bare amorphous HfO2 plus 0.8 HBr/nm², recoil ejection of OH from the surface, 8.44 eV of recoil energy imparted along the outward normal to the entire OH moiety, attached via 2 O–Hf bonds with its O lying 1.17 Å beneath the topmost atom, 1.19 nm² simulation cell, 0 K, single run by r2SCAN molecular dynamics (remark: a learned potential made the glass) → force pulling the OH fragment back toward the surface at 5.62 fs 3.15 eV/Å, force pulling the OH fragment back toward the surface at 11.84 fs 3.51 eV/Å, force pulling the OH fragment back toward the surface at 17.74 fs 3.01 eV/Å, force pulling the OH fragment back toward the surface at 25.74 fs 2.22 eV/Å, force pulling the OH fragment back toward the surface at 36.02 fs 1.72 eV/Å, force pulling the OH fragment back toward the surface at 47.8 fs 0.82 eV/Å